Computed values

## SrHfCu10 (space group #191), biaxially strained by -1.5% in the (10-10) plane
LDA results
volume: 13.3 Å³ per atom

## Mg2Cd2SSeTe2 (space group #25), biaxially strained by +0.5% in the (001) plane
r2SCAN results
longest distance from Mg to its first shell of neighbours: 2.776 Å
strain normal to the (001) plane: -0.736 %

## rock-salt TiN (space group Fm-3m)
PBEsol results
remark: without LO-TO splitting
highest zone-center phonon frequency: 535 cm⁻¹

## ordered Sn0.5Ge0.5Te (space group #31), biaxially strained by +0.8% in the (010) plane
rVV10 results
volume: 32.4 Å³ per atom

## Cu5NiSn2 (space group #38), biaxially strained by -3% in the (010) plane
PBEsol results
density of states within about 0.2 eV of the Fermi level: 0.381 states/eV per atom
mean in-plane stress, positive in tension: -4.561 GPa

## MgInGe (space group #216)
PBEsol results
volume: 23.8 Å³ per atom

## ordered Al0.5In1.5O3 (space group #8)
r2SCAN+D3(BJ) results
mean electron effective mass: 0.23 electron masses

## Hf4Ta3 (space group Imm2)
LDA results
lattice constant a: 2.872 Å
lattice constant b: 4.644 Å
lattice constant c: 20.15 Å
density: 15.53 g/cm³
mean distance to the nearest neighbour: 2.818 Å
shortest distance from Hf to its first shell of neighbours: 2.797 Å

## ReTe2 (space group #205)
MACE-MPA-0 (machine-learned potential) results
remark: doubtful: it includes the strain energy of another functional's geometry
formation energy: 0.20 eV per atom

## 15R-ZnS (space group #160), biaxially strained by -1% in the (0001) plane
PBE results
lattice constant a: 3.810 Å
lattice constant c: 47.50 Å
density: 4.064 g/cm³
mean distance to the nearest neighbour: 2.344 Å
shortest distance from Zn to its first shell of neighbours: 2.344 Å
longest distance from Zn to its first shell of neighbours: 2.358 Å
measured: unstrained ZnS (15R, R3m): a = 3.82, c = 46.8 Å (hexagonal axes); unstrained ZnS (phase not stated): density = 4.08 g/cm³ (CVD)

## HfO2 (space group P3121), +4.5% shear strain between [11-20] and [1-100]
PBEsol results
remark: doubtful
hole mass (harmonic mean over directions): 1.980 m_e

## SnSi3O8 (space group Cmmm), on the lattice of GeSi3O8
revTPSS results
hole mass (harmonic mean over directions): 1.276 m_e